DFT results

| crystal | case | functional | remark | enthalpy minus the summed enthalpies of the isolated reactants, all at 298 K [kJ mol⁻¹] |
|---|---|---|---|---|
| reactant complex of the gas-phase ligand exchange Ir(acac)(cod) + BH3 → IrH(cod) + BH2OC(CH3)(CHC(CH3)(O)) | singlet; acac: acetylacetonate, cod: 1,5-cyclooctadiene | PW6B95-D3(BJ)//ωB97X-D3(BJ) | not checked against measurements | -56.2 |
| pre-reactive complex for gas-phase ligand exchange between Rh(CH2CHCH2)(CO)2 and Al(CH3)3 to form Rh(CH3)(CO)2 and Al(CH2CHCH2)(CH3)2 | 2S+1 = 1 | r²SCAN-D4//ωB97X-D3(BJ) | not checked against measurements | -57.2 |
| pre-reactive complex for gas-phase ligand exchange between BBr3 and SiH3N(CH3)2 to form BBr2N(CH3)2 and SiH3Br | 2S+1 = 1 | r²SCAN-D4//ωB97X-D3(BJ) | not checked against measurements | -99.7 |
| reactant complex of the gas-phase abstraction Rh(Me-amd)(CO)2 + OH → Rh(CH3NC(CH2)NCH3)(CO)2 + H2O | doublet; Me-amd: N,N'-dimethylacetamidinate | ωB97M-V//ωB97X-D3(BJ) | not checked against measurements | -112.4 |
| the reactant complex of the gas-phase ligand exchange MoF6 + AlH3 → MoHF5 + AlH2F | singlet | PBE0-D3(BJ)//ωB97X-D3(BJ) | not checked against measurements | -22.3 |
| reactant complex of the gas-phase reaction Ru(C2H5)Cp(CO) + B(OH)(OSiH3)2 → RuH(OB(OSiH3)2)(C2H5)Cp(CO) | singlet; second reactant: a molecular model of boron's hydroxyl; surface modeled: silica | PW6B95-D3(BJ)//ωB97X-D3(BJ) | not checked against measurements | -29.7 |
| complex between the products Rh(CH2CHCH2)2Cl and CH3CHCH2 of the gas-phase Rh(CH2CHCH2)3 + HCl protolysis | 2S+1 = 1 | r²SCAN-D4//ωB97X-D3(BJ) | not checked against measurements | -104.1 |
| pre-reactive complex for gas-phase ligand exchange between RhCl(CO)2 and Al(C2H5)3 to form Rh(C2H5)(CO)2 and Al(C2H5)2Cl | 2S+1 = 1 | PW6B95-D3(BJ)//ωB97X-D3(BJ) | not checked against measurements | -141.6 |
| gas-phase encounter complex of MoOCl4 and HOSiH2OSiH2OH leading to MoO(OSiH2OSiH2OH)Cl3 and HCl | singlet; second reactant: a molecular model of a pair of neighbouring silanols; surface modeled: silica | r²SCAN-D4//ωB97X-D3(BJ) | not checked against measurements | -62.3 |
| pre-reactive complex for gas-phase ligand exchange between Rh(CH2CHCH2)(CO)2 and Si2H6 to form RhH(CO)2 and CH2CHCH2SiH2SiH3 | 2S+1 = 1 | PW6B95-D3(BJ)//ωB97X-D3(BJ) | not checked against measurements | -42.8 |
| reactant complex of the gas-phase oxygen transfer WO3 + CO → WO2 + CO2 | 2S+1 = 1 | ωB97M-V//ωB97X-D3(BJ) | not checked against measurements | -139.6 |
| reactant complex of the gas-phase oxidative addition Mo(CH2CHCH2)Cp(CO) + HCl → MoH(CH2CHCH2)CpCl(CO) | 2S+1 = 1 | PBE0-D3(BJ)//ωB97X-D3(BJ) | not checked against measurements | -54.9 |
| intermediate of the gas-phase ligand exchange BCl3 + Al(N(CH3)2)3 → BCl2N(CH3)2 + Al(N(CH3)2)2Cl | spin multiplicity 1, containing both the breaking and the forming bonds | ωB97M-V//ωB97X-D3(BJ) | not checked against measurements | -172.8 |
| reactant complex of the gas-phase oxidative addition NbCp(CO)3 + HCl → NbHCpCl(CO)3 | 2S+1 = 1 | ωB97M-V//ωB97X-D3(BJ) | not checked against measurements | -49.5 |
| prereaction complex for gas-phase formation of Sc(CH3O)Cl2 and HCl from ScCl3 and CH3OH by protonolysis | 2S+1 = 1 | r²SCAN-D4//ωB97X-D3(BJ) | not checked against measurements | -135.3 |
| post-reaction complex of the ligand exchange Ga(CH3)3 + AlCl3 → Ga(CH3)2Cl + Al(CH3)Cl2 in the gas phase | 2S+1 = 1 | PBE0-D3(BJ)//ωB97X-D3(BJ) | not checked against measurements | -143.7 |